Relaxed structures from a DFT study of the reaction NH3 → NH2* + H* (dissociative adsorption) on bare InP(110)

They can include metastable forms and reference structures, such as a clean host or a free molecule. Learned potentials proposed many of the starting structures, and made any amorphous part.

A slab (H3In30NP30), relaxed in r2SCAN+rVV10 with the first 24 atoms held:
64
Lattice="12.4857 0 0 0 11.7716 0 0 0 25" pbc="T T F"
P 2.082 1.655 6
P 6.243 1.657 6.001
P 10.404 1.655 6
P 2.081 7.543 6.002
P 6.243 7.545 6.001
P 10.405 7.543 6.002
In 0 0.414 6.651
In 4.163 0.413 6.651
In 8.323 0.413 6.651
In 0 6.3 6.651
In 4.162 6.301 6.651
In 8.323 6.301 6.651
In 2.083 2.927 8.23
In 6.243 2.928 8.231
In 10.403 2.927 8.23
In 2.08 8.813 8.234
In 6.243 8.815 8.232
In 10.406 8.813 8.234
P 0 4.403 8.308
P 4.162 4.407 8.311
P 8.323 4.407 8.311
P 0 10.293 8.313
P 4.161 10.292 8.313
P 8.325 10.292 8.313
In 0 0.018 10.391
In 4.162 0.028 10.383
In 8.324 0.017 10.391
P 2.078 1.519 10.394
P 6.246 1.518 10.394
P 10.405 1.519 10.396
In 4.163 5.884 10.394
In 8.326 5.886 10.395
In 12.483 5.882 10.392
P 2.079 7.378 10.381
P 6.245 7.38 10.381
P 10.406 7.387 10.391
P 4.162 10.309 12.428
P 0.017 4.405 12.481
P 4.163 4.391 12.476
P 8.307 4.405 12.482
In 2.095 8.829 12.503
In 6.229 8.829 12.505
In 10.406 8.825 12.533
P 0.003 10.296 12.469
P 8.322 10.295 12.469
In 2.092 2.893 12.584
In 6.233 2.892 12.585
In 10.405 2.943 12.556
In 0.004 0.42 14.136
In 8.319 0.42 14.135
In 4.164 6.295 14.109
In 8.335 6.312 14.123
In 12.475 6.311 14.121
In 4.161 0.228 14.324
P 2.088 7.554 14.749
P 2.093 1.623 14.796
P 6.23 1.621 14.796
P 10.404 1.656 14.777
P 6.238 7.556 14.751
P 10.406 7.565 14.781
H 3.35 9.734 15.847
H 4.978 9.775 15.901
N 4.146 10.363 15.978
H 4.104 10.727 16.924

A slab (H3In30NP30), relaxed in r2SCAN+rVV10 with the first 24 atoms held:
64
Lattice="12.4857 0 0 0 11.7716 0 0 0 25" pbc="T T F"
P 2.082 1.655 6
P 6.243 1.657 6.001
P 10.404 1.655 6
P 2.081 7.544 6.002
P 6.243 7.545 6.001
P 10.405 7.544 6.002
In 0 0.414 6.65
In 4.163 0.413 6.651
In 8.323 0.413 6.651
In 0 6.3 6.651
In 4.162 6.301 6.651
In 8.323 6.301 6.651
In 2.083 2.927 8.23
In 6.243 2.928 8.231
In 10.403 2.927 8.23
In 2.08 8.813 8.234
In 6.243 8.815 8.232
In 10.406 8.813 8.234
P 0 4.403 8.308
P 4.162 4.407 8.311
P 8.323 4.407 8.311
P 0 10.294 8.313
P 4.161 10.292 8.313
P 8.325 10.292 8.313
In 0 0.018 10.391
In 4.162 0.028 10.382
In 8.324 0.017 10.391
P 2.078 1.519 10.394
P 6.246 1.519 10.394
P 10.404 1.519 10.396
In 4.162 5.884 10.393
In 8.326 5.886 10.395
In 12.483 5.882 10.392
P 2.078 7.378 10.381
P 6.244 7.38 10.38
P 10.406 7.387 10.391
P 4.162 10.309 12.427
P 0.016 4.405 12.481
P 4.162 4.392 12.476
P 8.307 4.405 12.482
In 2.095 8.829 12.504
In 6.229 8.829 12.505
In 10.405 8.825 12.533
P 0.002 10.296 12.469
P 8.322 10.295 12.469
In 2.092 2.893 12.584
In 6.232 2.893 12.584
In 10.405 2.943 12.555
In 0.004 0.42 14.135
In 8.319 0.42 14.135
In 4.162 6.295 14.11
In 8.335 6.312 14.123
In 12.474 6.312 14.122
In 4.162 0.228 14.321
P 2.093 1.623 14.795
P 6.23 1.622 14.795
P 10.404 1.656 14.777
P 2.087 7.555 14.75
P 6.237 7.555 14.75
P 10.405 7.565 14.781
H 3.347 9.759 15.881
H 4.977 9.759 15.879
N 4.162 10.367 15.981
H 4.163 10.739 16.925

A slab (H3In30NP30), relaxed in r2SCAN+rVV10 with the first 24 atoms held:
64
Lattice="12.4857 0 0 0 11.7716 0 0 0 25" pbc="T T F"
P 2.082 1.655 6
P 6.243 1.657 6.001
P 10.404 1.655 6
P 2.081 7.543 6.002
P 6.243 7.545 6.001
P 10.405 7.543 6.002
In 0 0.414 6.651
In 4.163 0.413 6.651
In 8.323 0.413 6.651
In 0 6.3 6.651
In 4.162 6.301 6.651
In 8.323 6.301 6.651
In 2.083 2.927 8.23
In 6.243 2.928 8.231
In 10.403 2.927 8.23
In 2.08 8.813 8.234
In 6.243 8.815 8.232
In 10.406 8.813 8.234
P 0 4.403 8.308
P 4.162 4.407 8.311
P 8.323 4.407 8.311
P 0 10.293 8.313
P 4.161 10.292 8.313
P 8.325 10.292 8.313
In 4.169 0.02 10.39
In 12.481 0.022 10.388
P 2.082 1.515 10.397
P 6.251 1.514 10.392
P 10.39 1.505 10.384
In 4.182 5.881 10.415
In 8.319 5.887 10.403
In 12.476 5.891 10.379
P 2.086 7.365 10.359
P 6.245 7.391 10.384
P 10.402 7.388 10.393
In 8.316 11.769 10.395
P 12.481 4.369 12.439
In 2.092 8.863 12.422
In 10.376 2.919 12.538
P 8.313 4.426 12.502
P 4.178 4.451 12.499
In 10.392 8.822 12.537
P 4.177 10.303 12.476
P 8.296 10.262 12.459
P 12.478 10.299 12.471
In 2.134 2.942 12.555
In 6.222 2.934 12.553
In 6.212 8.753 12.568
In 0.001 0.44 14.115
In 4.189 0.434 14.139
In 8.313 0.391 14.107
In 12.309 6.224 14.097
In 8.287 6.319 14.181
P 2.121 7.236 14.411
In 4.414 5.863 14.629
P 10.392 1.646 14.765
P 2.089 1.655 14.78
P 6.268 1.662 14.79
P 6.248 7.589 14.823
P 10.377 7.579 14.808
H 1.929 8.129 15.495
H 3.571 3.899 16.168
N 4.357 4.541 16.212
H 4.328 4.987 17.122

A slab (H3In30NP30), relaxed in r2SCAN+rVV10 with the first 24 atoms held:
64
Lattice="12.4857 0 0 0 11.7716 0 0 0 25" pbc="T T F"
P 2.082 1.655 6
P 6.243 1.657 6.001
P 10.404 1.655 6
P 2.081 7.543 6.002
P 6.243 7.545 6.001
P 10.405 7.543 6.002
In 0 0.414 6.651
In 4.163 0.413 6.651
In 8.323 0.413 6.651
In 0 6.3 6.651
In 4.162 6.301 6.651
In 8.323 6.301 6.651
In 2.083 2.927 8.23
In 6.243 2.928 8.231
In 10.403 2.927 8.23
In 2.08 8.813 8.234
In 6.243 8.815 8.232
In 10.406 8.813 8.234
P 0 4.403 8.308
P 4.162 4.407 8.311
P 8.323 4.407 8.311
P 0 10.293 8.313
P 4.161 10.292 8.313
P 8.325 10.292 8.313
In 0 0.017 10.391
In 4.173 0.016 10.391
P 2.085 1.51 10.394
P 6.253 1.51 10.39
P 10.394 1.499 10.383
In 4.18 5.883 10.412
In 8.318 5.891 10.4
In 12.474 5.893 10.381
P 2.084 7.369 10.36
P 6.244 7.393 10.385
P 10.401 7.393 10.395
In 8.318 11.765 10.399
P 12.484 4.367 12.436
In 2.1 8.858 12.43
In 2.139 2.944 12.545
In 6.211 2.947 12.535
In 10.379 2.918 12.53
P 8.315 4.421 12.493
P 4.172 4.465 12.5
In 10.395 8.826 12.542
P -0.001 10.296 12.478
P 4.184 10.3 12.481
P 8.294 10.267 12.473
In 6.216 8.741 12.581
In 4.175 0.434 14.136
In 8.313 0.405 14.115
In 12.484 0.442 14.119
In 12.324 6.215 14.105
In 8.305 6.314 14.17
P 2.135 7.23 14.417
In 4.403 5.857 14.669
P 2.085 1.663 14.777
P 6.254 1.673 14.775
P 10.393 1.657 14.766
P 6.262 7.567 14.833
P 10.389 7.574 14.807
H 1.943 8.111 15.511
H 3.5 3.906 16.162
N 4.048 4.738 16.371
H 4.916 4.399 16.777

A slab (H3In30NP30), relaxed in r2SCAN+rVV10 with the first 24 atoms held:
64
Lattice="12.4857 0 0 0 11.7716 0 0 0 25" pbc="T T F"
P 2.082 1.655 6
P 6.243 1.657 6.001
P 10.404 1.655 6
P 2.081 7.544 6.002
P 6.243 7.545 6.001
P 10.405 7.544 6.002
In 0 0.414 6.65
In 4.163 0.413 6.651
In 8.323 0.413 6.651
In 0 6.3 6.651
In 4.162 6.301 6.651
In 8.323 6.301 6.651
In 2.083 2.927 8.23
In 6.243 2.928 8.231
In 10.403 2.927 8.23
In 2.08 8.813 8.234
In 6.243 8.815 8.232
In 10.406 8.813 8.234
P 0 4.403 8.308
P 4.162 4.407 8.311
P 8.323 4.407 8.311
P 0 10.294 8.313
P 4.161 10.292 8.313
P 8.325 10.292 8.313
In -0.001 0.019 10.39
In 4.172 0.018 10.39
P 2.084 1.512 10.395
P 6.253 1.511 10.39
P 10.393 1.5 10.383
In 4.18 5.882 10.413
In 8.318 5.89 10.4
In 12.475 5.893 10.381
P 2.084 7.369 10.359
P 6.244 7.393 10.385
P 10.401 7.392 10.396
In 8.317 11.765 10.398
P 12.483 4.368 12.438
In 2.098 8.86 12.428
In 2.138 2.944 12.548
In 6.214 2.945 12.537
In 10.379 2.919 12.531
P 8.315 4.423 12.495
P 4.173 4.463 12.501
In 10.395 8.826 12.541
P 4.184 10.299 12.477
P 8.293 10.267 12.471
P 12.483 10.298 12.475
In 6.215 8.742 12.579
In 0 0.441 14.119
In 4.177 0.432 14.134
In 8.315 0.403 14.114
In 12.323 6.217 14.105
In 8.303 6.317 14.172
P 2.134 7.231 14.413
In 4.402 5.856 14.664
P 2.087 1.66 14.778
P 6.255 1.67 14.775
P 10.393 1.656 14.766
P 6.258 7.569 14.832
P 10.388 7.576 14.807
H 1.946 8.111 15.508
H 3.534 3.89 16.155
N 4.027 4.753 16.371
H 4.885 4.473 16.836
